We ran r²SCAN on InRbSe (Cmcm, no. 63) (uniaxially strained by +2% along [010]) and found that its softest optical mode frequency at q = 0 (negative if unstable) is 44.53 cm-1.

When ordered In0.25Al0.25Ga0.5Te0.25Se0.75 (Cm, no. 8) (-0.8% equibiaxial strain in (100)) is calculated with PET-MAD-S 1.6+D3(BJ) (machine-learned potential), the softest optical mode frequency at q = 0 (negative if unstable) is 48.89 cm-1.

When BeCdZn2S4 (R3m) (+3% biaxial strain in the (0001) plane, other dimensions held) is calculated with r²SCAN, the softest optical mode frequency at q = 0 (negative if unstable) is 46.22 cm-1, the mean electronic dielectric constant ε∞ is 5.328, the direction-averaged n(0) is 2.308 and the signed birefringence (nε − nω) is 0.017.

When AlLaLi2Te4 (P2/m, no. 10) is calculated with r²SCAN, the softest optical mode frequency at q = 0 (negative if unstable) is -82.31 cm-1.

When K2HSI (P21/m, no. 11) is calculated with PBEsol, the softest optical mode frequency at q = 0 (negative if unstable) is 31.62 cm-1, the mean electronic dielectric constant ε∞ is 2.976 and the direction-averaged n(0) is 1.725.

We ran SevenNet-0 (machine-learned potential) on PdHfGe2 (P4/mmm, no. 123) and found that its softest optical mode frequency at q = 0 (negative if unstable) is 62.78 cm-1.

When Mn3Ir3CrV (P-6m2, no. 187) is calculated with PBEsol, the softest optical mode frequency at q = 0 (negative if unstable) is 104.8 cm-1.

We ran PBEsol on RhTa5 (P4/mmm, no. 123) (-2% equibiaxial strain in (001)) and found that its softest optical mode frequency at q = 0 (negative if unstable) is 78.06 cm-1.